DFT results

crystal	space group	case	functional	remark	result
tetragonal HfRh2Al5	I4/mmm	(100) surface plane, d_slab = 4.1 Å	optPBE-vdW	-	electronic DOS in a window of about ±0.2 eV centered on the Fermi energy 0.811 states/eV per atom
cubic NbMnCoGa	F-43m	(110) surface plane, d_slab = 4.2 Å	PBEsol+DMFT	-	computed energy band gap 0.00 eV
tetragonal ScHfSn	P4/nmm	(100) surface plane, d_slab = 8.4 Å	HISS	doubtful: it includes the strain energy of another functional's geometry	surface formation energy 1.72 J/m2
triclinic RbBr2Cl	P-1	F_{Cl}, 1 in every 6 substituted	AM05	-	computed widest band gap in the vicinity of the Fermi level 2.224 eV; computed energy gap between occupied and unoccupied states 2.224 eV
Cd3Sn3WO12	R3	neutral Cd vacancy, 38-atom cell	r2SCAN+D3(BJ)	-	total spin moment per cell 2 μB; maximum site-projected spin moment 0.690 μB
monoclinic Ti2W	P21/m	(010) surface plane, d_slab = 4.5 Å	HSE06	-	workfunction 4.40 eV
K2H2MnOF5	P21/m	neutral Mn interstitial, 44-atom cell	PBEsol	not the ground state; doubtful	maximum site-projected spin moment 4.207 μB
monoclinic Al7GeC4O4	C2/m	long dopant–dopant distance	PET-MAD-S 1.6+D3(BJ) (machine-learned potential)	-	pair association energy (negative favors association) 0.652 eV